Computed values

| Compound | Symmetry | Theory | Maximum site-projected spin moment [μB] |
|---|---|---|---|
| AuO2F6 | P-1 | r2SCAN+D3(BJ)-ATM | 0.342 |
| GdScO2 | R-3m, #166 | MS-B86bl | 6.811 |